Simulation summary

AMSET without the carriers' screening of phonons (r²SCAN's bands fitted to HSE06's, with spin-orbit coupling) gives MgZnS2 (Pna21) (temperature: 900, bands: hse06, carriers: electrons, doping: 19) an n-type carrier mobility at 900 K computed with AMSET of 29 cm²/Vs, a μe (AMSET, 900 K, second-best axis) of 29 cm²/Vs, a fraction of electron scattering due to polar phonons in the pure crystal at 900 K of 95 %, a 1/τ_POP (electrons, pure crystal, 900 K) of 212.8 per ps, an AMSET carrier mobility at an n-type doping level of 10¹⁹ cm⁻³ and T = 900 K of 25 cm²/Vs and an AMSET n-type conductivity at 900 K for n = 10¹⁹ cm⁻³ of 40 S/cm. AMSET without the carriers' screening of phonons (r²SCAN's bands fitted to HSE06's, with spin-orbit coupling) gives InAc₃S₆ (Cmc2₁) an n-type carrier mobility at 900 K computed with AMSET of 1 cm²/Vs, an AMSET-calculated power factor (PF) at 900 K, maximised over electron concentration of 2.5 μW/(cm K²), a Seebeck coefficient calculated with AMSET at 900 K and an electron concentration of 10¹⁹ cm⁻³ of -518 μV/K, a peak dimensionless figure of merit for electron carriers at 900 K with an assumed phonon thermal conductivity κph of 0.21, a μe (AMSET, 900 K, second-best axis) of 1 cm²/Vs and a 1/τ_POP (electrons, pure crystal, 900 K) of 781.3 per ps. AMSET without the carriers' screening of phonons (r²SCAN's bands fitted to HSE06's, with spin-orbit coupling) gives cubic spinel zinc indate an n-type carrier mobility at 900 K computed with AMSET of 27 cm²/Vs, an AMSET-calculated power factor (PF) at 900 K, maximised over electron concentration of 3.1 μW/(cm K²), a Seebeck coefficient calculated with AMSET at 900 K and an electron concentration of 10¹⁹ cm⁻³ of -244 μV/K, a peak dimensionless figure of merit for electron carriers at 900 K with an assumed phonon thermal conductivity κph of 0.22, a μe (AMSET, 900 K, second-best axis) of 27 cm²/Vs and a 1/τ_POP (electrons, pure crystal, 900 K) of 253.4 per ps. AMSET without the carriers' screening of phonons (r²SCAN's bands fitted to HSE06's, with spin-orbit coupling) predicts that LaYO2(O2) (Cm) has an n-type carrier mobility at 900 K computed with AMSET of 1 cm²/Vs, an AMSET-calculated power factor (PF) at 900 K, maximised over electron concentration of 3.3 μW/(cm K²), a Seebeck coefficient calculated with AMSET at 900 K and an electron concentration of 10¹⁹ cm⁻³ of -501 μV/K, a peak dimensionless figure of merit for electron carriers at 900 K with an assumed phonon thermal conductivity κph of 0.25, a μe (AMSET, 900 K, second-best axis) of 2 cm²/Vs and a 1/τ_POP (electrons, pure crystal, 900 K) of 832.0 per ps.